Sc3CSb in Pm-3m; r2SCAN+rVV10; volume 18.2 Å³/atom